First-principles data

[r²SCAN] Cu3In3O8 (P21/c): elastic constant C44 = 45.8 GPa, elastic constant C55 = 58.6 GPa, elastic constant C66 = 64.0 GPa, elastic constant C15 = 6.3 GPa, elastic constant C25 = -12.8 GPa, elastic constant C35 = -21.9 GPa
[r²SCAN] AlNiTi2 (P4/mmm, no. 123): reflectivity for light of wavelength 450 nm = 52 %, reflectivity for light of wavelength 550 nm = 55 %, reflectivity for light of wavelength 633 nm = 53 %, reflectivity for light of wavelength 650 nm = 52 %
[r²SCAN+rVV10] K8As2Te (Immm, no. 71): CBM effective mass = 0.22 mₑ
[r²SCAN] RuZnCa2O6 (C2/m, no. 12): calcium electric field gradient (Vzz) = -2.62 ×10²¹ V/m², EFG asymmetry parameter η at the Ca site = 0.46, size of the Ca NMR quadrupolar coupling CQ = 2.59 MHz, highest-frequency Ca NQR line = 0.542 MHz, zinc electric field gradient (Vzz) = -0.94 ×10²¹ V/m², EFG asymmetry parameter η at the Zn site = 0.62